reaction [Zr(C2H3O2)(OH)3(H2O)2] + C2H4O2 ⇌ [Zr(C2H3O2)2(OH)2(H2O)] + 2 H2O in aqueous solution, ligand, in any protonation state: acetate | ωB97M-V/C-PCM//B3LYP-D4 with no outer waters (remark: not checked against measurements, and ωB97M-V/SMD's mean absolute error on binding constants is 8.1 log units) | log Keq at 25 °C: 4.6